Simulation summary

r2SCAN+rVV10 gives KNa2BN2 (space group I4/mmm) a formation energy of -0.68 eV per atom.
r2SCAN+rVV10 gives TlHfSe₂ (space group R3̄m) a formation energy of -1.12 eV per atom.
r2SCAN+rVV10 gives Ca₂AsCl (space group I4₁/amd) a formation energy of -1.98 eV per atom.
r2SCAN meta-GGA gives HfPdGe (space group Pnma) a formation energy of -0.86 eV per atom.
HSE06+D3 predicts that CsAs₄O₆F (space group C2) has a formation energy of -1.31 eV per atom.
r2SCAN+rVV10 gives BaPTe3 (space group P21/c) a formation energy of -0.86 eV per atom.
DFT (PBE) predicts that Ba₃Cu₂Au₂ (space group Imm2) has a formation energy of -0.41 eV per atom.
r2SCAN+rVV10 gives GdIBrCl (space group Cmc2₁) a formation energy of -2.11 eV per atom.
r2SCAN+rVV10 gives NaCa₃N (space group P6₃/mmc) a formation energy of -0.51 eV per atom.
r2SCAN+rVV10 gives ZnSb₂F₁₂ (space group R3̄) a formation energy of -2.53 eV per atom.
r2SCAN meta-GGA gives RuRh2Ge2 (space group P3m1) a formation energy of -0.35 eV per atom.
DFT (PBE) gives PdB (space group P63/mmc) a formation energy of -0.05 eV per atom.
r2SCAN meta-GGA gives Gd2ZrC2Cl (space group P-3m1) a formation energy of -1.15 eV per atom.
r2SCAN meta-GGA gives Al₄As₃P (space group P3m1) a formation energy of -0.64 eV per atom.
r2SCAN meta-GGA predicts that SnRu6Mo12Se24 (space group P-1) has a formation energy of -0.62 eV per atom.
r2SCAN+rVV10 predicts that BaPtGe₃ (space group I4mm) has a formation energy of -0.70 eV per atom.
r2SCAN+rVV10 predicts that face-centered cubic Pt (spin-unpolarized) has a formation energy of 0.00 eV per atom.
r2SCAN+rVV10 gives WS3 (space group P21/m) a formation energy of -0.41 eV per atom.
r2SCAN meta-GGA gives Rb₂SnO₃ (space group Cmcm) a formation energy of -1.76 eV per atom.
r2SCAN meta-GGA predicts that ZnNH (space group P213) has a formation energy of -0.23 eV per atom.
r2SCAN+rVV10 gives Mo₂N₃ (space group P3̄m1) a formation energy of -0.44 eV per atom.
r2SCAN meta-GGA predicts that K₂SiF₆ (space group R3̄m) has a formation energy of -3.42 eV per atom. Measurements on K2SiF6 (cubic, Fm-3m) find a formation enthalpy of -2966 kJ/mol.
r2SCAN meta-GGA predicts that CsThAu₄ (space group P6/mmm) has a formation energy of -0.57 eV per atom.
r2SCAN meta-GGA predicts that AcIr2B2 (space group I4/mmm) has a formation energy of -0.71 eV per atom.